Compound	Space group	Functional	Result	experimental value
Li5PaS5	C2/m	DFT-r2SCAN	electron density of states mass 12 m_e; effective density of conduction states at 300 K 1e+21 per cm³; distance to the next conduction band 0.00 eV; hole mass 1.1 m_e; hole density of states mass 4.4 m_e; effective density of valence states at 300 K 2.3e+20 per cm³	-
Ag₅ClF₄	I4/m, tetragonal	DFT-r2SCAN	electron density of states mass 0.39 m_e; effective density of conduction states at 300 K 6e+18 per cm³; distance to the next conduction band 4.57 eV; hole mass 2.0 m_e; hole density of states mass 5.7 m_e; effective density of valence states at 300 K 3.4e+20 per cm³	-
strontium tantalum oxide SrTa₂O₆	P3̄1m, trigonal	DFT-r2SCAN	electron density of states mass 4.3 m_e; effective density of conduction states at 300 K 2.2e+20 per cm³; distance to the next conduction band 0.05 eV; hole mass 2.9 m_e; hole density of states mass 9.5 m_e; effective density of valence states at 300 K 7.3e+20 per cm³	-
K2Cu2(SO4)3	P212121	DFT-r2SCAN	electron density of states mass 15 m_e; effective density of conduction states at 300 K 1.5e+21 per cm³; distance to the next conduction band of its spin 0.00 eV; distance to the conduction bottom of the other spin 0.10 eV; hole mass 4.0 m_e; hole density of states mass 6.6 m_e	-
potassium thallium tungsten fluoride KTlWF₆	P3̄1c, trigonal	r2SCAN+U	electron density of states mass 6.7 m_e; effective density of conduction states at 300 K 4.3e+20 per cm³; distance to the next conduction band of its spin 0.00 eV; distance to the conduction bottom of the other spin 0.58 eV; hole mass 5.8 m_e; hole density of states mass 4.3 m_e	-
thallium uranium tungsten oxide TlUWO₆	Imma, orthorhombic	r2SCAN+U	electron density of states mass 2.8 m_e; effective density of conduction states at 300 K 1.2e+20 per cm³; distance to the next conduction band of its spin 0.00 eV; hole density of states mass 29 m_e; effective density of valence states at 300 K 4e+21 per cm³; distance to the next valence band of its spin 0.00 eV	-
sodium zinc gold oxide Na₃Zn₂AuO₆	C2/m, monoclinic	DFT-r2SCAN	electron density of states mass 6.1 m_e; effective density of conduction states at 300 K 3.8e+20 per cm³; distance to the next conduction band 0.15 eV; hole mass 2.8 m_e; hole density of states mass 5.1 m_e; effective density of valence states at 300 K 2.9e+20 per cm³	-
C₂₂H₁₆F₆N₄O₈S₂U	P1̄, triclinic	r2SCAN+rVV10	electron density of states mass 25 m_e; effective density of conduction states at 300 K 3.2e+21 per cm³; distance to the next conduction band 0.05 eV; hole mass 3.8 m_e; hole density of states mass 5.2 m_e; effective density of valence states at 300 K 3e+20 per cm³	-
Mg₇Si₈O₂₄	C2/m, monoclinic	DFT-r2SCAN	electron density of states mass 10 m_e; effective density of conduction states at 300 K 7.9e+20 per cm³; distance to the next conduction band 0.82 eV; hole density of states mass 24 m_e; effective density of valence states at 300 K 3e+21 per cm³; distance to the next valence band 0.70 eV	-
C₆H₆NO₆P	P2₁, monoclinic	r2SCAN+rVV10	electron density of states mass 3.5 m_e; effective density of conduction states at 300 K 1.7e+20 per cm³; distance to the next conduction band 0.12 eV; hole mass 2.2 m_e; hole density of states mass 6.6 m_e; effective density of valence states at 300 K 4.3e+20 per cm³	-
Sr2GeS4	P21/m	r2SCAN+rVV10	electron density of states mass 1.1 m_e; effective density of conduction states at 300 K 3e+19 per cm³; distance to the next conduction band 0.16 eV; hole mass 0.84 m_e; hole density of states mass 1.6 m_e; effective density of valence states at 300 K 4.9e+19 per cm³	-
RbKLiAs	R3m	r2SCAN+rVV10	electron density of states mass 0.17 m_e; effective density of conduction states at 300 K 1.8e+18 per cm³; distance to the next conduction band 3.35 eV; hole mass 1.8 m_e; hole density of states mass 6.0 m_e; effective density of valence states at 300 K 3.7e+20 per cm³	-
BiAgGe₂Se₆	C2/c, monoclinic	r2SCAN+rVV10	electron density of states mass 0.66 m_e; effective density of conduction states at 300 K 1.3e+19 per cm³; distance to the next conduction band 0.67 eV; hole mass 0.60 m_e; hole density of states mass 0.61 m_e; effective density of valence states at 300 K 1.2e+19 per cm³	-
MnCoP₂O₇	P1, triclinic	r2SCAN+U	electron density of states mass 32 m_e; effective density of conduction states at 300 K 4.6e+21 per cm³; distance to the next conduction band of its spin 0.84 eV; hole mass 3.7 m_e; hole density of states mass 6.0 m_e; effective density of valence states at 300 K 3.7e+20 per cm³	-
SnZr₃O₄F₆	Fm3̄m, cubic	DFT-r2SCAN	electron density of states mass 3.3 m_e; effective density of conduction states at 300 K 1.5e+20 per cm³; distance to the next conduction band 0.65 eV; hole mass 0.85 m_e; hole density of states mass 0.84 m_e; effective density of valence states at 300 K 1.9e+19 per cm³	-
potassium cerium vanadium oxide K₃CeV₂O₈	P3̄m1, trigonal	r2SCAN+U	electron density of states mass 2.2 m_e; effective density of conduction states at 300 K 8.1e+19 per cm³; distance to the next conduction band of its spin 0.00 eV; distance to the conduction bottom of the other spin 0.04 eV; hole density of states mass 27 m_e; effective density of valence states at 300 K 3.5e+21 per cm³	-
C6H6AsBrO3	P21/c	r2SCAN+rVV10	electron density of states mass 9.1 m_e; effective density of conduction states at 300 K 6.9e+20 per cm³; distance to the next conduction band 0.00 eV; hole mass 5.2 m_e; hole density of states mass 7.5 m_e; effective density of valence states at 300 K 5.2e+20 per cm³	-
HfAuIn	F-43m	DFT-r2SCAN	electron density of states mass 1.0 m_e; effective density of conduction states at 300 K 2.7e+19 per cm³; distance to the next conduction band 1.28 eV; hole mass 0.90 m_e; hole density of states mass 4.1 m_e; effective density of valence states at 300 K 2.1e+20 per cm³	-
cesium nickel iridium bromide CsNiIrBr₆	P312, trigonal	r2SCAN+U+rVV10	electron density of states mass 10 m_e; effective density of conduction states at 300 K 8.3e+20 per cm³; distance to the next conduction band of its spin 0.00 eV; distance to the conduction bottom of the other spin 0.23 eV; hole mass 7.9 m_e; hole density of states mass 9.4 m_e	-
Tl3Ce3PaS8	R-3m	r2SCAN+rVV10	electron density of states mass 9.9 m_e; effective density of conduction states at 300 K 7.8e+20 per cm³; distance to the next conduction band of its spin 0.01 eV; hole density of states mass 11 m_e; effective density of valence states at 300 K 8.7e+20 per cm³; distance to the next valence band of its spin 0.22 eV	-
actinium scandium molybdenum oxide AcScMoO₆	P312, trigonal	DFT-r2SCAN	electron density of states mass 2.5 m_e; effective density of conduction states at 300 K 9.8e+19 per cm³; distance to the next conduction band 0.20 eV; hole mass 1.3 m_e; hole density of states mass 1.2 m_e; effective density of valence states at 300 K 3.5e+19 per cm³	-
PtLi₂TeO₆	Pnn2, orthorhombic	DFT-r2SCAN	electron density of states mass 3.8 m_e; effective density of conduction states at 300 K 1.8e+20 per cm³; distance to the next conduction band 0.18 eV; hole mass 3.3 m_e; hole density of states mass 4.0 m_e; effective density of valence states at 300 K 2e+20 per cm³	-
Mn₃Y₂Sb₃O₁₄	C2/m, monoclinic	r2SCAN+U	electron density of states mass 5.2 m_e; effective density of conduction states at 300 K 3e+20 per cm³; distance to the next conduction band of its spin 1.35 eV; distance to the conduction bottom of the other spin 0.46 eV; hole mass 3.8 m_e; hole density of states mass 2.4 m_e	-
cesium manganese oxide Cs₃Mn₂O₄	P2₁/c, monoclinic	r2SCAN+U	electron density of states mass 13 m_e; effective density of conduction states at 300 K 1.2e+21 per cm³; distance to the next conduction band of its spin 0.00 eV; hole mass 9.3 m_e; hole density of states mass 8.6 m_e; effective density of valence states at 300 K 6.3e+20 per cm³	-
cesium calcium thorium sulfide Cs₂CaThS₄	P2/m, monoclinic	r2SCAN+rVV10	electron density of states mass 0.74 m_e; effective density of conduction states at 300 K 1.6e+19 per cm³; distance to the next conduction band 1.05 eV; hole mass 1.2 m_e; hole density of states mass 1.2 m_e; effective density of valence states at 300 K 3.2e+19 per cm³	-
Ba4Y3F17	P1	DFT-r2SCAN	electron density of states mass 1.4 m_e; effective density of conduction states at 300 K 4.1e+19 per cm³; distance to the next conduction band 0.44 eV; hole density of states mass 20 m_e; effective density of valence states at 300 K 2.2e+21 per cm³; distance to the next valence band 0.08 eV	-
calcium chromium tantalum oxide Ca₂CrTaO₆	C2/m, monoclinic	r2SCAN+U	electron density of states mass 0.96 m_e; effective density of conduction states at 300 K 2.4e+19 per cm³; distance to the next conduction band of its spin 0.13 eV; hole mass 4.3 m_e; hole density of states mass 6.2 m_e; effective density of valence states at 300 K 3.9e+20 per cm³	-
tantalum vanadium fluoride TaVF₆	R3̄m, rhombohedral	r2SCAN+U	electron density of states mass 3.1 m_e; effective density of conduction states at 300 K 1.4e+20 per cm³; distance to the next conduction band of its spin 0.00 eV; distance to the conduction bottom of the other spin 0.50 eV; hole mass 13 m_e; hole density of states mass 18 m_e	-
barium calcium gold nitride BaCaAuN	Cmcm, orthorhombic	DFT-r2SCAN	electron density of states mass 0.84 m_e; effective density of conduction states at 300 K 1.9e+19 per cm³; distance to the next conduction band 0.91 eV; hole mass 0.46 m_e; hole density of states mass 0.81 m_e; effective density of valence states at 300 K 1.8e+19 per cm³	-
magnesium silicide Mg₂Si	Fm3̄m, cubic	DFT-r2SCAN	electron density of states mass 0.61 m_e; effective density of conduction states at 300 K 1.2e+19 per cm³; distance to the next conduction band 0.28 eV; hole mass 0.38 m_e; hole density of states mass 1.9 m_e; effective density of valence states at 300 K 6.5e+19 per cm³	hole mass = 0.87 m_e
Na4SbO5	I4	DFT-r2SCAN	electron density of states mass 1.9 m_e; effective density of conduction states at 300 K 6.8e+19 per cm³; distance to the next conduction band of its spin 3.11 eV; distance to the conduction bottom of the other spin 2.98 eV; hole mass 3.9 m_e; hole density of states mass 4.0 m_e	-
rankinite (Ca₃Si₂O₇)	-	DFT-r2SCAN	electron density of states mass 0.54 m_e; effective density of conduction states at 300 K 1e+19 per cm³; distance to the next conduction band 0.96 eV; hole mass 3.6 m_e; hole density of states mass 3.8 m_e; effective density of valence states at 300 K 1.8e+20 per cm³	-